First-principles data

Crystal & Symmetry & Case & Functional & Remark & E_f [eV atom⁻¹] \\
\hline
Ti3HfC3 & Cmcm, No. 63 & - & r2SCAN & - & -0.9 \\
Zn3SnSeTe3 & R3m, No. 160 & - & PBEsol & - & -0.2 \\
Ga3TiSn2N2 & P3m1, No. 156 & - & PBEsol & - & -0.2 \\
CoGaO3 & P63/mmc, No. 194 & - & SCAN+rVV10 & doubtful: it includes the strain energy of another functional's geometry & -1.7 \\
Dy2SbO2 & I4/mmm, No. 139 & - & r2SCAN & doubtful: it includes the strain energy of another functional's geometry & -2.9 \\
CdGePAs & I212121, No. 24 & - & PET-OMat-S (machine-learned potential) & - & -0.1 \\
BiGaCl6 & R-3, No. 148 & - & optB88-vdW & doubtful: it includes the strain energy of another functional's geometry & -1.2 \\
Co2CuPtNi2Si6 & Pm, No. 6 & - & r2SCAN & - & -0.3 \\
Cs2KHfOF5 & I4mm, No. 107 & - & LDA & doubtful: it includes the strain energy of another functional's geometry & -3.3 \\
HfTi2Se6 & P-31m, No. 162 & P-31m ordering, 33% unlike pairs & r2SCAN+D3(BJ) & - & -1.4 \\
PbSi7C2 & Cm, No. 8 & - & r2SCAN-L & doubtful: it includes the strain energy of another functional's geometry & 0.3 \\
VNb2CN2 & P-3m1, No. 164 & - & PBEsol & - & -1.0 \\